Within optB88-vdW//rev-vdW-DF2, the reaction Ir(EtCp)(cod)(g) + 9/2 CH3CH(CH3)OH(g) → Ir(s) + 9/2 CH3C(CH3)O(g) + 15/2 C2H4(g) (cod: 1,5-cyclooctadiene) (remark: this method missed its lab check, putting depositions too far uphill) is found to have a ΔE_el for the reaction of 5.10 eV, a ΔG_rxn (200 °C, each gas at 1 bar) of -1.49 eV, a ΔG_rxn (300 °C, each gas at 1 bar) of -2.70 eV and a ΔG_rxn (400 °C, each gas at 1 bar) of -3.90 eV.
Within ωB97X-D3(BJ), gaseous PO2(OH) (name: hydroxodioxophosphorus) is found to have an energy of zero-point vibrations of 0.644 eV, a lowest normal-mode frequency (harmonic) of 412 cm⁻¹ and a highest harmonic frequency of 3823 cm⁻¹.
a single gas-phase pair of neutral Ag and Sb atoms (lowest-lying state found, measured from the free-atom dissociation limit) was studied in scalar-relativistic r2SCAN (remark: not checked against measurements), where its pair interaction energy at an interatomic distance of 2.4 Å equals -1.586 eV.
A surface Cu atom (bonded to 9 Cu, and to Ge of the adsorbate; level with the adsorbate-free surface's top heavy atom) beside reacted Ge(OMe)4 (split into C3H9GeO3 (on Cu) and CH3O (on Cu)) on clean Cu(111) (coverage 1.14 × 10¹⁴ cm⁻²) was studied in RPBE ΔSCF on r2SCAN+rVV10 geometries (remark: its lab check passed, but had no case like this; other products may be lower), where its Cu 2p3/2 binding energy (referenced to the Fermi level, calibrated to one measured line) equals 933.10 eV and its binding energy offset of the copper 2p3/2 photoemission peak from the substrate's own peak equals 0.29 eV.
Within r²SCAN, Zr diffusing interstitially in CuAu-I ordered InGaAs2 (an ordered alloy, path: the lowest for long-range travel within one plane, charge +2) (remark: not checked against measurements) is found to have a migration energy E_m at ΔV/V_0 = -1.5% (hydrostatic) of 1.033 eV, a migration energy E_m at ΔV/V_0 = +1.5% (hydrostatic) of 1.128 eV, a hopping barrier for (001) biaxial strain of -2% of 0.956 eV, a hopping barrier for (001) biaxial strain of +2% of 1.158 eV, an E_m under uniaxial stress along [100] (tetragonal axes) at -1% strain, most favourable orientation of 1.059 eV and an E_m under uniaxial stress along [100] (tetragonal axes) at +1% strain, most favourable orientation of 1.102 eV.
Within RPBE//rev-vdW-DF2, the bond-breaking step that turns adsorbed OSiO into adsorbed SiO plus oxygen adatom on Al/Sc-terminated Al3Sc(111) (remark: not checked against measurements) is found to have a Δ_rE for separately adsorbed species of -0.25 eV.
Within r2SCAN+rVV10, a vacuum-separated Hf0.5Zr0.5O2 (011) slab containing 4 cation planes and constructed from the non-centrosymmetric orthorhombic structure (space group Pca2_1) (polar axis [001], Hf planes alternating with Zr planes, adsorbed F⁻ (positive face) and F on O sites (negative face), each at a coverage of 1 per 37 Å²) (remark: not checked against measurements) is found to have a mean cation–F bond length for 2-coordinate F on the negatively polarized surface of 2.20 Å, a mean Bader charge q_B of fluorine with 2 cation neighbours at the negatively polarised face of -0.79 e, a mean cation–O bond length for 2-coordinate O on the negatively polarized surface of 2.01 Å, a mean Bader charge q_B of oxygen with 2 cation neighbours at the negatively polarised face of -1.26 e, a mean cation–O bond length for 3-coordinate O on the negatively polarized surface of 2.11 Å and a mean Bader charge q_B of oxygen with 3 cation neighbours at the negatively polarised face of -1.31 e.
Within HSE06-D3(BJ)//r2SCAN+rVV10, the reaction O-H* + SiH3(NMe2) → O-SiH3* + HNMe2 (first ligand exchange) on a-SiO2 surface, OH coverage 4.1 nm⁻² (cell cross-section 1.45 nm² parallel to the surface) (remark: not checked against measurements; one patch of a glass that a learned potential made) is found to have an E_ads before reaction (negative = bound) of -0.88 eV, an energy of the separated products relative to the separated reactants of -0.58 eV, an E(separated products, best site found) − E(separated reactants) of -0.78 eV, a product-complex energy relative to the separated reactants (products adsorbed, not yet desorbed) of -1.25 eV and a desorption energy of the volatile product of 0.67 eV.
the gas-phase reaction MoOCl4 + SiCl(OSiH3)3 → Mo(OSi(OSiH3)3)Cl5 (second reactant: a molecular model of a chloride; surface modeled: silica) was studied in transition-state theory with Eckart tunneling on ωB97M-V//ωB97X-D3(BJ) (remark: not checked against measurements), where its common logarithm of the limiting high-pressure reaction probability per collision at 100 °C equals -25.4, its common logarithm of the limiting high-pressure reaction probability per collision at 200 °C equals -21.7, its common logarithm of the limiting high-pressure reaction probability per collision at 300 °C equals -19.2 and its common logarithm of the limiting high-pressure reaction probability per collision at 400 °C equals -17.5.
the aqueous complexation of [Cu(H2O)4]⁺ by C5H7NO4²⁻ yielding [Cu(C5H7NO4)(H2O)]⁻ + 3 H2O (ligand, in any protonation state: L-glutamate) was studied in DLPNO-CCSD(T)/CBS//B3LYP-D4 plus ωB97M-V/SMD solvation with no outer waters (remark: the same calculation in ωB97M-V/SMD missed its lab check; the method's mean absolute error on like measurements is 9.5 log units), where its decadic logarithm of the complexation constant at 25 °C equals 15.7.
Within transition-state theory with Eckart tunneling on PW6B95-D3(BJ)//ωB97X-D3(BJ), the homogeneous gas reaction RuO4 + NH3 → RuO2(NH2O)(OH) (addition route) (remark: not checked against measurements; part of the path wasn't followed, so the barrier may be higher; may be far slower at low pressure) is found to have a log10 k at 100 °C (high-pressure limit, k in cm³ molecule⁻¹ s⁻¹) of -24.0, a log10 k at 200 °C (high-pressure limit, k in cm³ molecule⁻¹ s⁻¹) of -21.6, a log10 k at 300 °C (high-pressure limit, k in cm³ molecule⁻¹ s⁻¹) of -20.0 and a log10 k at 400 °C (high-pressure limit, k in cm³ molecule⁻¹ s⁻¹) of -18.8.
The reaction N-H* + N-AlMe(OiPr)* → (N)2Al(OiPr)* + CH4 (later ligand exchange; following N-H* + AlMe2(OiPr) → N-AlMe(OiPr)* + CH4; the grafted Al is bonded to one N and one NH2 of the surface) on AlN(10-10), with one NH2 on each top Al and one H on each top N (0.93 nm² cell) was studied in r2SCAN+rVV10 (remark: this method missed its lab check on barriers; may be largely strain), where its activation energy barrier (E_a) equals 1.59 eV and its reverse activation energy from the adsorbed products equals 1.22 eV.
Within HSE06, substitutional Mn on the La site (Mn_La) in hexagonal lanthanum(III) oxide (M_tot = 4 μ_B at q = 0, M_tot = 5 μ_B at q = -1) is found to have a (0/-) level relative to the valence band maximum of 2.30 eV and a (0/-) level's depth below the conduction band minimum of 2.94 eV.
*TaBr3 → *TaBr2 + *Br on TaSi2(10-12) (Si-terminated) was studied in harmonic transition-state theory on rev-vdW-DF2 (remark: this method missed its lab check on barriers; the surface itself rearranges), where its log₁₀ of the forward rate constant k_f (s⁻¹) at 200 °C equals 9.8, its log₁₀ of the forward rate constant k_f (s⁻¹) at 300 °C equals 10.3 and its log₁₀ of the forward rate constant k_f (s⁻¹) at 400 °C equals 10.6.
Within ωB97M-V//ωB97X-D3(BJ), gaseous SeOCl⁻ (anion of: chlorooxoselenium) (remark: a ground state's spin is unsure) is found to have a multiplicity of the electronic ground state of 3.
Within r²SCAN, the Σ51 (551)[1-10] symmetric tilt grain boundary in rock-salt MgO (remark: not checked against measurements; a lower structure may exist) is found to have a grain boundary energy of 1.924 J/m^2 and a ΔV/A of 0.32 Å.
the gas-phase electron-impact dissociative ionization GeH(OH)2 + e⁻ → H⁺ + Ge(OH)2 + 2e⁻ was studied in ωB97M-V//ωB97X-D3(BJ) (remark: not checked against measurements), where its thermodynamic threshold energy at 0 K equals 14.46 eV.
Within r2SCAN+rVV10, Pca2₁ HfO2 with 6.25% Ti on the cation sites ((001) film with ε_xx = ε_yy = 0% in the film plane, one quasirandom Hf30Ti2O64 supercell, monodomain, index 1 for the long axis, index 3 for the polarization direction relative to fluorite) (remark: not checked against measurements) is found to have an elastic tensor component C44 of 96 GPa, an elastic tensor component C55 of 92 GPa and an elastic tensor component C66 of 138 GPa.
Within r2SCAN+rVV10, Ba-substituted polar orthorhombic Hf0.75Zr0.25O2 with Ba on 3.12% of cation sites and 1.56% of the O sites vacant to compensate it (mechanically free, single Hf23Zr8BaO63 SQS, monodomain, long axis as 1, polarization as 3, sign of P taken from the fluorite reference) is found to have an electronic (clamped-ion) part of the piezoelectric coefficient e33 of 0.59 C m⁻², an internal-strain part of the piezoelectric stress constant e33 of -2.08 C m⁻² and a C33 at fixed internal atomic coordinates of 430 GPa.
an excess Rb atom in non-crystalline SiO2 (defect charge +1, energetically preferred site of each cell, arithmetic mean over cells) was studied in r²SCAN (remark: this method missed its lab check; a learned potential made the glass), where its shortest interatomic distance from Rb equals 2.94 Å.
Within r2SCAN ΔSCF on r2SCAN+rVV10 geometries, an O atom (bonded to Ru) of intact adsorbed RuO4 on clean a-InGaZnO4 slab (coverage 0.86 × 10¹⁴ cm⁻²) (remark: its lab check passed, but had no case like this; one small patch, and a learned potential made the glass) is found to have an initial-state contribution to the O 1s core-level shift relative to the substrate peak of 2.63 eV.
O-doped Ru(0001) (one substitutional dopant, site 2.1 Å below the surface) (O does not stay on-site when relaxed) was studied in rev-vdW-DF2 (remark: this method missed its lab check on pure metals), where its E_f(O_Ru) referenced to H2O(g) − H2(g) and solid Ru equals 3.62 eV and its energy of the impurity at this site relative to the same kind of site 4.2 Å deep (negative means more stable here) equals -0.16 eV.
Within optB88-vdW//r2SCAN+rVV10, the reaction [C6H6N]* + Ru(tmm)(CO)3 → [C6H6N]Ru(tmm)(CO)2* + CO (Ru(tmm)(CO)3 = tricarbonyl(trimethylenemethane)ruthenium) at a full inhibitor layer of aniline (bound by aniline + OH* → C6H6N* + H2O; 3.8 per nm²) on disordered RuO2 layer on Ru(0001), with 3.8 OH per nm² (a model of ruthenium's native oxide) (1.57 nm² cell) (remark: not checked against measurements; from a constrained structure, not a true saddle; its electronic state is in doubt; one patch of a glass that a learned potential made) is found to have a ΔE‡ relative to the separated reactants of 2.86 eV and an energy barrier with respect to the adsorbed state of 3.51 eV.
Within rev-vdW-DF2, scission of surface-bound Mo(PF2)(PF3)2 into surface-bound Mo(PF2)(PF3) and PF3 on Mo(110) (remark: this method puts whole depositions too far uphill) is found to have a Δ_rE for separately adsorbed species of -0.74 eV.
Ta on Ge's site in diamond-cubic Ge (Fd-3m) was studied in HSE06 (remark: this charge state isn't settled), where its Ta–Ge nearest-neighbour bond length for charge +1 equals 2.62 Å and its magnitude of the Ta displacement from its lattice site for defect charge +1 equals 2.20 Å.
Within optB86b-vdW on r2SCAN geometries, Co on Ni's site in NiAl (Pm-3m) (remark: not checked against measurements) is found to have a heat of solution of cobalt (references: bulk Co and bulk Ni) of 0.21 eV.
An Ir interstitial defect (Ir_i) in monoclinic hafnium dioxide (q = -1) was studied in r²SCAN (remark: such values missed their lab check), where its initial-state shift in O 1s core-electron binding energy (ΔCEBE) from its perfect-crystal value, for a single atom 2.0 Å from the defect center equals 0.75 eV, its initial-state shift in O 1s core-electron binding energy (ΔCEBE) from its perfect-crystal value, for a single atom 2.1 Å from the defect center equals 0.64 eV, its initial-state shift in O 1s core-electron binding energy (ΔCEBE) from its perfect-crystal value, for a single atom 2.3 Å from the defect center equals 0.12 eV, its initial-state shift in O 1s core-electron binding energy (ΔCEBE) from its perfect-crystal value, for a single atom 2.5 Å from the defect center equals -0.30 eV, its initial-state chemical shift of the oxygen 1s binding energy, referenced to the perfect host, for the atom with the 3rd highest value among 3 distinct kinds located 2.9 Å from the centre of the defect equals -0.57 eV and its O 1s BE(defective) − BE(pristine), initial state only, single atom, 2nd highest value of 3 kinds of site at 2.9 Å from the defect centre equals -0.25 eV.
Within unimolecular rate theory on PBE0-D3(BJ), gaseous AlBr2I (10 Pa in 100 Pa of N2) (remark: the same calculation in ωB97M-V missed its lab check on main-group rates) is found to have a log10 of an upper bound on the total one-step unimolecular decomposition rate in s⁻¹ at 100 °C of -30.6, a log10 of an upper bound on the total one-step unimolecular decomposition rate in s⁻¹ at 200 °C of -21.5, a log10 of an upper bound on the total one-step unimolecular decomposition rate in s⁻¹ at 300 °C of -15.7 and a log10 of an upper bound on the total one-step unimolecular decomposition rate in s⁻¹ at 400 °C of -11.7.
a single gas-phase pair of neutral K and Kr atoms (stationary Kr atom bombarded by K at the stated lab energy, classical treatment, repulsive wall only, lowest state found) was studied in scalar-relativistic r2SCAN (remark: not checked against measurements), where its −(1/N)(dE/dx)_n at E = 147 eV equals 288 eV Å², its −(1/N)(dE/dx)_n at E = 440 eV equals 484 eV Å², its −(1/N)(dE/dx)_n at E = 1467 eV equals 762 eV Å² and its −(1/N)(dE/dx)_n at E = 4400 eV equals 1100 eV Å².
The 24 In atoms in amorphous ternary oxide containing indium and zinc in a mole ratio of 1 to 2 (quenched sample no. 2, free of defects) was studied in r2SCAN with semicore states (remark: such values missed their lab check, which had only other elements; a learned potential made the glass), where its mean absolute ¹¹⁵In quadrupolar coupling constant C_Q over all sites equals 190 MHz, its magnitude of the ¹¹⁵In quadrupole coupling constant C_Q averaged over the 10 atoms with 5 O nearest neighbors equals 188 MHz and its magnitude of the ¹¹⁵In quadrupole coupling constant C_Q averaged over the 12 atoms with 6 O nearest neighbors equals 185 MHz.
Within LC-ωPBE-D3(BJ)/SMD//B3LYP-D4, the aqueous cleavage of the Al-O bond of [Al(OH)3-OSi(OH)3]⁻ (a cluster model of a silicate of Al) by F⁻ (3 additional explicit waters, etchant concentration 1 mol/L, via initial coordination of the entering group to the metal) (remark: this method missed its lab check; the change with temperature is unreliable; continuum solvation is poor at so high a charge; the metal has fewer neighbors than in many solids, so may react far more easily than its film; the metal may hold too few waters; ωB97M-V's barriers on metals are below measured ones; forms with a further bridge, which can be much lower, were left out) is found to have a log10 of the reaction rate per bond in 1/s from the Eyring equation at 80 °C with 1 M etchant of 2.4.
Within GGA-PBEsol, a lone Ru ad-atom on Rh(111) (not reacted with the substrate) (remark: the same calculation in r2SCAN+rVV10 missed its lab check) is found to have an adsorption energy relative to the isolated gas-phase atom (positive = exothermic) of 5.36 eV.